DFT results

formula  space group  case  theory  remark  result
gallium phosphide (GaP)  -  (001)-plane biaxial strain: -2%  PET-OMat-S (machine-learned potential)  -  E_strain 7.173 meV per atom; mean biaxial stress (tension positive) -2.777 GPa
vanadyl arsenate (VAsO₅)  Pmn2₁, No. 31  (001)-plane biaxial strain: -2.25%  PBE+D3(BJ)  -  E_strain 2.981 meV per atom; mean biaxial stress (tension positive) -1.398 GPa
FePI  Pmn2₁, No. 31  [010] axis strained uniaxially by +1%  MACE-MPA-0 (machine-learned potential)  doubtful: it relaxed to a cell whose proportions differ from the given one's by over 8%  E_strain 0.470 meV per atom; stress along the uniaxial loading direction (positive for tension) 0.757 GPa
antifluorite rubidium selenide  Fm3̄m, No. 225  (110)-plane biaxial strain: +1.6%  r2SCAN+D3(BJ)-ATM  -  E_strain 1.694 meV per atom; mean biaxial stress (tension positive) 0.393 GPa